First-principles data

When gaseous SeH(OtBu) (name: (tert-butoxo)hydridoselenium) is calculated with G0W0@ωB97X-D3(BJ)//ωB97X-D3(BJ), the electron binding energy of occupied level 1, numbered downward from the highest with degenerate levels taken together is 8.9 eV, the electron binding energy of occupied level 2, numbered downward from the highest with degenerate levels taken together is 10.3 eV, the electron binding energy of occupied level 3, numbered downward from the highest with degenerate levels taken together is 11.5 eV, the electron binding energy of occupied level 4, numbered downward from the highest with degenerate levels taken together is 12.5 eV, the electron binding energy of occupied level 5, numbered downward from the highest with degenerate levels taken together is 12.9 eV and the electron binding energy of occupied level 6, numbered downward from the highest with degenerate levels taken together is 13.2 eV.
We ran DFT-r2SCAN on a nearest-neighbor Ga_Si–H_i pair in 4H-silicon carbide in No. 186 (Si_k site, net magnetic moment 1 μB when the charge is -1 and 0 μB when it is -2) (remark: one charge is never the lowest (negative U); the pair isn't bound at some charges; such values missed their lab check) and found that its Franck–Condon shift dFC in charge state -1, from the geometry of charge state -2 is 0.57 eV, its S (q = -1, from the q = -2 geometry) is 8.8, its effective harmonic phonon energy of the q = -1 potential energy curve in the -1/-2 configuration coordinate diagram is 60 meV, its Franck–Condon shift dFC in charge state -2, from the geometry of charge state -1 is 0.69 eV, its S (q = -2, from the q = -1 geometry) is 9.3 and its effective harmonic phonon energy of the q = -2 potential energy curve in the -1/-2 configuration coordinate diagram is 70 meV.
We ran DFT-r2SCAN on a Zn atom (bonded to 3 O and 1 H; to 4 O without the defect; 1.85 Å from the defect) at an O vacancy holding one H (charge +1; as H on metal; the missing O was bonded to 1 In and 2 Zn; nearest metals Zn at 1.8 Å, Zn at 1.9 Å, In at 2.0 Å, In at 3.2 Å and In at 3.7 Å) in a-InZnO (In:Zn = 5:1) (remark: such values missed their lab check; a learned potential made the glass) and found that its zinc-67 quadrupolar coupling C_Q is 31.5 MHz and its EFG asymmetry parameter η is 0.50.
When a nearest-neighbor O_N–O_N pair in 2H-aluminum nitride (charge -2, C1 symmetry, local vibrational mode: the only one, mainly a stretch of Al-O) is calculated with RPBE at r2SCAN's lattice (remark: may lie within the host's longitudinal optical band), the ω_harm is 926 cm⁻¹.
We ran PBEsol at r2SCAN's lattice on N on O's site next to Sr on Zr's site in monoclinic ZrO2 in P21/c (charge +3, at a 3-fold site of O, C1 symmetry) and found that its average N–O bond length over 2 bonds to the defect N is 1.276 Å.
We ran r2SCAN + harmonic transition-state theory on a regular Hf-O bond near the interface of amorphous HfO2 on amorphous SiO2 (0.9 Å into the amorphous HfO2 from interface 2, total charge 0, reaction: Hf-O + H2 → Hf-H + H-O) (remark: one path at one site in one model; the bonds that change differ from those named; only H's modes are counted, with one too many at the saddle; no tunnelling; not checked against measurements) and found that its kf,H/kf,D at 125 °C is 1.0, its kf,H/kf,D at 400 °C is 1.2, its hydrogen/deuterium rate ratio of the back reaction at 125 °C is 2.2 and its hydrogen/deuterium rate ratio of the back reaction at 400 °C is 1.5.
We ran DFT-r2SCAN on ZnO, layered hexagonal, buckling suppressed by constraint, Ga dopant on 12.5% and compensating V_cation on 6.25% of cation sites (0 GPa, Zn39Ga6O48 quasirandom supercell, single configuration) (remark: not checked against measurements) and found that its energy relative to the wurtzite-type (B4) structure is 74.8 meV per formula unit.
We ran DD-PBE0 on HSE06 geometries on a nearest-neighbor N_O–Y_Hf pair in baddeleyite-type hafnium oxide (charge -1, spin 1/2, on the O site with 4 Hf at a mean 2.20 Å, about C1 symmetry, nucleus: Hf with 6 O at 2.06 to 2.24 Å and 1 N at 2.22 Å, 2.22 Å from the atom with the most spin) (remark: this charge is never the stable one; the isotropic part lacks core polarization) and found that its isotropic hyperfine coupling constant of ¹⁷⁷Hf is -18.2 MHz and its ¹⁷⁷Hf anisotropic hyperfine parameter b (A∥ = a + 2b) is -0.90 MHz.
We ran PBEsol on HSE06 geometries on a nearest-neighbor Al_In–Mo_In pair in bixbyite indium oxide in No. 206 (charge +1, spin 1, on the In site with 6 O at a mean 2.18 Å and the In site with 6 O at a mean 2.19 Å, about C1 symmetry, nucleus: In with 6 O at 2.13 to 2.26 Å, 3.39 Å from the atom with the most spin) (remark: not a gapped ground state in this method; rough, as it's sensitive to the k-mesh; the isotropic part lacks core polarization) and found that its ¹¹⁵In isotropic hyperfine constant is 111 MHz and its b(¹¹⁵In) (A∥ = a + 2b) is 2.32 MHz.
When an O vacancy holding one H (charge +1) in a-InGaZnO4 cooled at a rate of 3 × 10¹² K/s is calculated with DFT-r2SCAN (remark: not checked against measurements; a learned potential made the glass; without the cell's charged background, about 0.2 eV higher per unit of positive charge; with the core hole its sign may differ; some sites include a lasting rearrangement of the glass), the initial-state O 1s binding energy shift (averaged over O atoms within 4 Å of the defect, relative to the same atoms in the defect-free structure, mean of 24 sites) is 0.09 eV, the initial-state O 1s core-level shift (CLS) in binding energy, averaged over O within a 4 Å radius of the defect versus the same atoms in the pristine host, lowest among 24 defect sites is -0.07 eV and the maximum over 24 defect sites of the mean initial-state O 1s core-level binding-energy shift of O atoms within 4 Å of the defect, relative to the same atoms without the defect is 0.27 eV.
We ran DFT-r2SCAN on an H atom (neighbours Ga at 1.59 Å (which has 3 O), Zn at 1.78 Å (3 O); nearest O at 2.15 and 2.53 Å) at an O vacancy with one H 3.4 Å away (charge 0; as H on metal; the missing O was bonded to 1 In, 2 Ga and 1 Zn; the metals nearest to the vacant site are In at 1.8 Å, Zn at 2.0 Å, Ga at 2.5 Å, Ga at 3.2 Å and Ga at 3.3 Å) in amorphous In-Ga-Zn oxide (In:Ga:Zn = 1:2:1) (remark: not checked against measurements; a learned potential made the glass; this form is never the stable one in HSE06) and found that its isotropic hyperfine coupling a_iso(¹H) is -5.1 MHz, its ¹H hyperfine interaction along the principal axis of weakest coupling is -2.5 MHz, its A_mid(¹H) (hyperfine principal value of intermediate magnitude) is -6.1 MHz and its principal ¹H hyperfine coupling constant of greatest magnitude is -6.7 MHz.
When isolated Ag_ad on Cu(110) (biaxial tension, ε = 1.5%) is calculated with DFT-PBEsol (remark: not checked against measurements), the surface migration energy by the hopping mechanism, easiest direction is 0.287 eV, the hopping diffusion barrier along the second easiest direction is 1.075 eV and the exchange-mechanism migration barrier of the adatom at the surface is 0.484 eV.
We ran DFT-r2SCAN on the V_Ni–N complex in trinickel aluminide (Ni3Al) in No. 221 (N at a site neighboring 5 Ni) (remark: not checked against measurements; run without spin, though r2SCAN would give the crystal moments) and found that its Eb of interstitial N to the vacancy (no ZPE, Eb > 0 for attraction) is 0.44 eV and its Eb of interstitial N to the vacancy (with ZPE, Eb > 0 for attraction) is 0.45 eV.
When an O atom (neighbours Ga at 1.84 Å (which has 3 O), In at 2.15 Å (6 O), In at 2.16 Å (5 O); 2.44 Å from the defect) at an O vacancy holding one H (charge -1; as H on metal; the missing O was bonded to 2 In and 1 Ga; nearest metals Ga at 1.5 Å, In at 1.8 Å, In at 2.3 Å, Ga at 3.0 Å and Ga at 3.3 Å) in a-InGaO (In:Ga = 1:1) is calculated with DFT-r2SCAN (remark: not checked against measurements; a learned potential made the glass; it may ionize in a larger cell; metals trap two of the electrons, and in HSE06 such forms are almost never as stable as charge +1; without the cell's charged background, about 0.2 eV higher per unit of positive charge; with the core hole its sign may differ), the initial-state O 1s core-level binding energy shift relative to the O average in the defect-free film is -0.74 eV and the change in the atom's initial-state O 1s binding energy on introducing the defect is -0.56 eV.
When Sn_Ga near the a-Al2O3/a-InGa3Zn2O8 interface (d = 2.2 Å from interface 1 into a-InGa3Zn2O8, local coordination 4 × O) is calculated with HISS (remark: one site in one model; shallow levels aren't counted), the equilibrium charge state over the entire bandgap of amorphous InGa3Zn2O8 is 1 e.
When a nearest-neighbor Mg_Al–N_O pair in alpha-alumina (charge state +2) is calculated with DFT-r2SCAN (remark: such values missed their lab check, which had only other elements), the initial-state Al 2p BE shift vs. pristine bulk (one atom, 2.2 Å from defect center) is 1.10 eV, the initial-state Al 2p BE shift vs. pristine bulk (one atom, 2.4 Å from defect center) is 0.94 eV, the initial-state Al 2p BE shift vs. pristine bulk (one atom, 2.9 Å from defect center) is 0.93 eV and the initial-state Al 2p BE shift vs. pristine bulk (one atom, 3.2 Å from defect center) is 1.10 eV.
When gaseous Mg(SiH3)Cl (name: chloro(silyl)magnesium) is calculated with binary-encounter-Bethe (BEB) theory on G0W0 levels//ωB97X-D3(BJ) (remark: not checked against measurements), the position of the maximum in the electron ionisation cross-section is 56 eV.
We ran PBEsol on r2SCAN geometries on an added nickel atom in amorphous SiO2 of normal density made by bond switching (charge q = +1, average of all cells) (remark: not checked against measurements; the glass is a bond-switching model) and found that its overall barrier to travel 10 Å from the most stable position is 0.82 eV.
When interstitial P in MoN in Pnma (another low site, P takes a site of N and pushes that atom out, P next to 6 Mo and 7 N, host N displaced off the lattice sites, 0.07 Å from the nearest ideal N site) is calculated with DFT-r2SCAN, the d_min(P-Mo) is 2.32 Å and the d_min(P-N) is 2.83 Å.
When a Ga atom (bonded to 4 O; 2.73 Å from the defect) at an O vacancy (charge +2; the missing O was bonded to 3 Ga; nearest metals Ga at 2.7 Å, Ga at 2.7 Å, Ga at 3.3 Å, Zn at 3.3 Å and Ga at 3.3 Å) in amorphous Ga-Zn oxide (Ga:Zn = 2:1) is calculated with HSE06 on r2SCAN geometries (remark: such values missed their lab check; a learned potential made the glass), the C_Q(⁷¹Ga) is 32.7 MHz.
When B on Si's site with added H near the interface of Si4O5N2 on Si(001) (1.1 Å into the Si from interface 1) is calculated with HISS (remark: one site in one model; one charge is only metastable; the same calculation in HSE06 missed its lab check), the trap energy ET − EV for the +2/0 transition, referenced to the Si valence band is -0.15 eV.
We ran ωB97M-V//ωB97X-D3(BJ) on the gas-phase dissociation Cu(nacnac)(C2H4)⁺ → Cu(nacnac) + C2H4⁺ (nacnac: N,N'-dimethyl-2,4-pentanediiminato) (remark: not checked against measurements) and found that its ΔE of dissociation at 0 K is 5.09 eV.
We ran LAK on r2SCAN geometries on an In atom (neighbours O at 2.08, 2.12, 2.17, 2.20, 2.21 and 2.62 Å; nearest metal Ga at 3.13 Å; 2.52 Å from the defect) at an O vacancy (charge +2; the missing O was bonded to 3 In and 1 Ga; nearest metals In at 2.4 Å, Ga at 2.5 Å, In at 2.5 Å, In at 2.6 Å and Ga at 3.3 Å) in a-InGaO (In:Ga = 2:1) (remark: such values missed their lab check, which had only other elements; a learned potential made the glass; includes a lasting rearrangement of the glass) and found that its nuclear quadrupole interaction constant C_Q(¹¹⁵In) is 282 MHz and its EFG asymmetry parameter η is 0.35.
When an In atom (bonded to 5 O; 3.29 Å from the defect) at interstitial H (charge -1; as H on metal; nearest metals Zn at 1.7 Å, In at 2.0 Å, Zn at 2.8 Å, In at 3.3 Å and Zn at 3.4 Å) in amorphous mixed oxide of indium, gallium and zinc in the atomic proportions 1:1:4 is calculated with DFT-r2SCAN (remark: such values missed their lab check, which had only other elements; a learned potential made the glass; usually not the lowest form at this charge; the sign means little, as η is near 1), the nuclear quadrupole interaction constant C_Q(¹¹⁵In) is -170 MHz and the EFG asymmetry parameter η is 0.97.
When a Zn atom (bonded to 4 O at 1.96 to 1.99 Å) in amorphous In-Ga-Zn oxide (In:Ga:Zn = 1:3:6) (defect-free, quenched sample 7) is calculated with r2SCAN with semicore states (remark: such values missed their lab check; a learned potential made the glass), the zinc-67 quadrupolar coupling C_Q is -12.7 MHz.
When an O atom (bonded to 3 Ga; to 2 Ga without the defect; 3.86 Å from the defect) at interstitial H (charge -1; as a hydroxyl; nearest metals Ga at 2.3 Å, Ga at 2.7 Å, Ga at 2.7 Å, Ga at 2.7 Å and In at 2.8 Å) in amorphous In-Ga oxide (In:Ga = 1:5) is calculated with DFT-r2SCAN (remark: not checked against measurements; a learned potential made the glass; metals trap two of the electrons, and in HSE06 such forms are almost never as stable as charge +1; includes a lasting rearrangement of the glass; without the cell's charged background, about 0.2 eV higher per unit of positive charge; with the core hole its sign may differ), the initial-state O 1s core-level binding energy shift relative to the O average in the defect-free film is 0.03 eV and the change in the atom's initial-state O 1s binding energy on introducing the defect is 0.43 eV.
When Ruddlesden-Popper Ba5Ti4O13 (stress-free, space group Fmm2, the ideal Ruddlesden-Popper cell's axes a ≤ b) is calculated with DFT (LDA) (remark: this method missed its lab check), the unit cell parameter a is 3.952 Å, the b is 3.952 Å, the unit cell parameter c is 36.659 Å and the V/Z is 286.28 Å³.
We ran RPBE on r2SCAN geometries on Si migration by the vacancy mechanism in TiSi2 in Cmcm (self-diffusion, axes a < c < b) (remark: not checked against measurements; activation energies built on it missed their lab check) and found that its migration energy in the (010) plane is 0.79 eV and its upper bound on the 3D migration barrier is 1.63 eV.
We ran PBEsol on HSE06 geometries on a nearest-neighbor F_O–Zr_Y pair in cubic yttrium oxide in No. 206 (charge +1, spin 1/2, on the Y site with 6 O at a mean 2.28 Å, about C1 symmetry, nucleus: O with 1 Zr at 2.25 Å and 3 Y at 2.29 to 2.34 Å, 2.25 Å from the atom with the most spin) and found that its isotropic ¹⁷O hyperfine constant A_iso is -10.2 MHz, its anisotropic ¹⁷O hyperfine coupling constant b (A∥ = a + 2b) is -1.84 MHz and its N↑ − N↓ in the atom's Voronoi cell is 0.018 electrons.
We ran DFT-r2SCAN on a Ga atom (bonded to 4 O; to 5 O without the defect; 2.89 Å from the defect) at an O vacancy holding two H (charge 0; as two H on metals; the missing O was bonded to 3 Ga; nearest metals Ga at 1.7 Å, Ga at 2.1 Å, Ga at 2.9 Å, Ga at 3.2 Å and Ga at 3.5 Å) in amorphous Ga2O3 (remark: such values missed their lab check; a learned potential made the glass; the sign means little, as η is near 1) and found that its C_Q(⁷¹Ga) is 28.2 MHz and its EFG asymmetry parameter η is 0.91.
When a nearest-neighbor N_i–Vac_Al pair in niobium trialuminide (Al3Nb) in No. 139 (Al vacancy at Wyckoff 2b, D0_22 structure) is calculated with r2SCAN + defect scattering theory (remark: not checked against measurements; only the initial slope, as a whole at.% may add far less; may not be converged with the cell's size), the Δρ0,avg/c in the dilute limit is 44.6 μΩ cm per at.%, the a-axis residual resistivity per atomic percent in the dilute limit is 48.9 μΩ cm per at.% and the specific residual resistivity along the c axis (dilute limit) is 36.0 μΩ cm per at.%.
When an O atom (bonded to 2 Ga and 1 Zn; 3.62 Å from the defect) at an O vacancy (charge 0; the missing O was bonded to 3 In; nearest metals In at 1.8 Å, In at 2.0 Å, In at 2.5 Å, Zn at 3.4 Å and Ga at 3.5 Å) in amorphous mixed oxide of indium, gallium and zinc in the atomic proportions 2:3:1 is calculated with LAK on r2SCAN geometries (remark: such values missed their lab check; a learned potential made the glass), the ¹⁷O C_Q is 4.79 MHz.